At the WC level, Y4AsPSe3 [No. 187] (remark: doubtful: it includes the strain energy of another functional's geometry) shows a mixing enthalpy with respect to P-6m2 Y4As2Se3 and P-6m2 Y4P2Se3 of -7.344 meV per atom.